Crystal	Space group	lab value	Functional	Result
In<sub>2</sub>AuCu<sub>2</sub>	#156	-	DFT-r2SCAN	density 10.32 g/cm³; mean distance to the nearest neighbour 2.602 Å; lattice constant a 4.400 Å; lattice constant c 5.317 Å; mean distance from the Cu site to its 11 nearest neighbours 2.771 Å
AlZn<sub>3</sub>Sr<sub>2</sub>	#187	-	DFT-r2SCAN	density 4.338 g/cm³; mean distance to the nearest neighbour 2.879 Å; lattice constant a 4.567 Å; lattice constant c 8.439 Å; mean distance from the Zn site to its 3 nearest neighbours 2.637 Å
KRbBr<sub>2</sub>F<sub>2</sub>	#63	-	DFT-r2SCAN	density 3.515 g/cm³; mean distance to the nearest neighbour 2.513 Å; lattice constant a 5.585 Å; lattice constant b 19.52 Å; lattice constant c 5.588 Å; mean distance from K to its 5 nearest neighbours 2.761 Å
C14 Al<sub>2</sub>Zr	#194	density 4.56 g/cm³ (C14, MgZn2 type Laves phase, calculated from X-ray cell), a = 5.282, c = 8.748 Å (Zn2Mg type)	DFT-r2SCAN	density 4.571 g/cm³; mean distance to the nearest neighbour 2.767 Å; lattice constant a 5.278 Å; lattice constant c 8.744 Å; mean distance from the Zr site to its 16 nearest neighbours 3.141 Å
SO<sub>2</sub>	#19	SO2 (phase not stated): density 1.9 g/cm³	r²SCAN+D3(BJ)	density 2.061 g/cm³; mean distance to the nearest neighbour 1.442 Å; shortest distance from O to its first shell of neighbours 1.441 Å; longest distance from O to its first shell of neighbours 1.445 Å
AlGa3SiO8	Cm	-	DFT-r2SCAN	density 4.933 g/cm³; mean distance to the nearest neighbour 1.814 Å; lattice constant a 12.13 Å; lattice constant b 2.913 Å; lattice constant c 9.247 Å; β of the conventional cell 126.1 °
TaCu2Al3	P4/mmm	-	DFT-r2SCAN	density 7.647 g/cm³; mean distance to the nearest neighbour 2.602 Å; lattice constant a 2.882 Å; lattice constant c 10.17 Å; mean distance from the Al site to its first shell of neighbours 2.766 Å
Bi<sub>2</sub>Se<sub>3</sub>	#114	Bi2Se3 (tetradymite, R-3m): density 7.51 g/cm³	DFT-r2SCAN	density 6.420 g/cm³; mean distance to the nearest neighbour 2.765 Å; lattice constant a 9.692 Å; lattice constant c 7.212 Å; mean distance from the Se site to its first shell of neighbours 2.856 Å
Zn<sub>2</sub>LaP<sub>2</sub>	#139	-	DFT-r2SCAN	density 5.856 g/cm³; mean distance to the nearest neighbour 2.610 Å; lattice constant a 3.852 Å; lattice constant c 12.67 Å; mean distance from the Zn site to its 4 nearest neighbours 2.470 Å
NaRa2O6Cl	Fm-3m	-	DFT-r2SCAN	density 7.231 g/cm³; mean distance to the nearest neighbour 2.020 Å; lattice constant a 8.228 Å; mean distance from the Cl site to its 6 nearest neighbours 1.704 Å
Sn<sub>2</sub>Mn<sub>4</sub>Mg<sub>4</sub>SiGe	#44	-	DFT-r2SCAN	density 4.729 g/cm³; mean distance to the nearest neighbour 2.668 Å; lattice constant a 5.844 Å; lattice constant b 5.920 Å; lattice constant c 13.30 Å; mean distance from Si to its 4 nearest neighbours 2.524 Å
Rh<sub>3</sub>Pt	#123	-	DFT-r2SCAN	density 14.83 g/cm³; mean distance to the nearest neighbour 2.678 Å; lattice constant a 2.708 Å; lattice constant c 7.693 Å; mean distance from the Rh site to its 12 nearest neighbours 2.702 Å
Ta<sub>4</sub>Sr<sub>2</sub>Pb<sub>5</sub>BaO<sub>18</sub>	#174	-	DFT-HSE06	density 8.103 g/cm³; mean distance to the nearest neighbour 2.112 Å; lattice constant a 5.941 Å; lattice constant c 15.83 Å; mean distance from Ba to its 6 nearest neighbours 2.841 Å; mean distance from Pb to its 6 nearest neighbours 2.623 Å
In<sub>2</sub>WTi<sub>5</sub>	#139	-	DFT-r2SCAN	density 7.656 g/cm³; mean distance to the nearest neighbour 2.799 Å; lattice constant a 4.679 Å; lattice constant c 12.94 Å; mean distance from the In site to its 14 nearest neighbours 3.088 Å
Cu<sub>4</sub>MgS<sub>3</sub>Te<sub>2</sub>	#160	-	DFT-r2SCAN	density 4.945 g/cm³; mean distance to the nearest neighbour 2.358 Å; lattice constant a 3.812 Å; lattice constant c 50.43 Å; mean distance from the Cu site to its 4 nearest neighbours 2.344 Å
NbTeS	#10	-	r²SCAN+D3(BJ)	density 6.029 g/cm³; mean distance to the nearest neighbour 2.581 Å; mean distance from Te to its 3 nearest neighbours 2.801 Å; mean distance from S to its 3 nearest neighbours 2.471 Å